With GGA-PBEsol, we obtain for a neutral Ti vacancy (site 1 of 2) in HfTi3N4 (P4/mmm) (32-atom cell, from the pure elements) an E_form of 3.3 eV. Calculations on a neutral vacant S site (site 2 of 2) in Pt3Se4S2 (R3, No. 146) (36-atom cell, from the pure elements) with GGA-PBE (remark: doubtful: it includes the strain energy of another functional's geometry) yield an E_form of 1.4 eV. With PW91, we obtain for a neutral vacant Si site (next to 4 Ge) in SnSi2CGe2 (P3m1, No. 156) (24-atom cell, from the pure elements) (remark: doubtful: it includes the strain energy of another functional's geometry) an E_form of 1.6 eV. With r2SCAN+D3(BJ), we obtain for a neutral vacant Br site in SiS2-type beryllium bromide (30-atom cell, Be-rich) an E_form of 2.0 eV. Calculations on a neutral Sb vacancy (site 2 of 4) in a sheet of Ge2Sb4Se3Te5 (28-atom cell, from the pure elements) with PET-OMAD-S (machine-learned potential) yield an E_form of 0.6 eV. Calculations on a neutral Ru-on-Al antisite defect in ruthenium aluminide (RuAl) (R-3m, No. 166) (under +1% of biaxial strain in the (111) plane, 32-atom cell, Ru-rich) with revPBE (remark: doubtful: it includes the strain energy of another functional's geometry) yield an E_form of 1.1 eV. Calculations on a neutral vacant P site (next to 4 Ga) in Ga2AlP2Sb (Imm2, No. 44) (under -2.25% of biaxial strain in the (001) plane ({001} on the underlying tetragonal axes), 30-atom cell, from the pure elements) with MACE-MPA-0+D3(BJ) (machine-learned potential) yield an E_form of 2.5 eV. Calculations on a neutral vacant P site in 3C-gallium phosphide (32-atom cell, Ga-rich) with DFT-LDA yield an E_form of 2.9 eV. Calculations on a neutral vacant Na site in monoclinic sodium hydroxide (24-atom cell, from the pure elements) with PBE+D3(BJ) (remark: doubtful: it includes the strain energy of another functional's geometry) yield an E_form of 4.1 eV. Calculations on a neutral vacant Mn site in MnCoB2 (I-4m2, No. 119) (32-atom cell, from the pure elements) with PET-OMat-S (machine-learned potential) yield an E_form of 2.3 eV. Calculations on a neutral Si-on-S antisite defect in zirconium silicon sulfide (ZrSiS) (Cmme, No. 67) (under +1.6% of biaxial strain in the (110) plane, 24-atom cell, from the pure elements) with GGA-PBEsol yield an E_form of 2.9 eV. With DFT-LDA, we obtain for a neutral Te vacancy in Pb4S2SeTe (P-1) (32-atom cell, from the pure elements) (remark: doubtful) an E_form of 1.8 eV. Calculations on a neutral vacant As site in Al2PAs (P-4m2, No. 115) (32-atom cell, from the pure elements) with PBE+D3(BJ) (remark: doubtful: it includes the strain energy of another functional's geometry) yield an E_form of 4.1 eV. Calculations on a neutral P-on-In antisite defect (next to 4 As) in In3GaPAs3 (Pmm2, No. 25) (32-atom cell, from the pure elements) with PET-OMat-S (machine-learned potential) yield an E_form of 1.8 eV. Calculations on a neutral Hg-on-Se antisite (site 2 of 4) in Hg4SnGeSe8 (C2) (28-atom cell, from the pure elements) with r²SCAN (remark: doubtful: it includes the strain energy of another functional's geometry) yield an E_form of 1.4 eV. With PET-MAD-S 1.6 (machine-learned potential), we obtain for a neutral Al-on-Ca antisite defect in MgCu2-type CaAl2 (24-atom cell, Al-rich) an E_form of 0.7 eV.